Calculated properties

## one Sb atom on free-standing monolayer 1H-WSe2 with two Se vacancies, one in each face and as close as they can be
rev-vdW-DF2 on r²SCAN+rVV10 geometries results
remark: the same calculation in r2SCAN+rVV10 missed its lab check
−ΔE_ads at the most stable site, relative to the free atom: 2.84 eV
transition-state energy relative to the isolated atom, for passage through the sheet: -0.16 eV
energy change from an adatom on the pristine sheet to the most stable site: -2.54 eV
energy at the top of the pass-through path measured from the adatom state on the pristine monolayer: 0.14 eV